Simulation summary

| crystal | space group | method | net spin moment [μ_B/atom] | observed |
|---|---|---|---|---|
| CsCl-type iron monosilicide | - | PBEsol | 0.00 | FeSi (phase not stated): saturation moment per atom 0.1 μB (5 K, disordered alloy, per Fe atom, magnetisation measurements) |
| Y2Ti3O7S2 | Cmc21 | r²SCAN | 0.00 | - |